Calculated properties

formula; space group; theory; mean atomic volume [Å^3/atom]
In3Ga2PAs4; Imm2; optPBE-vdW; 27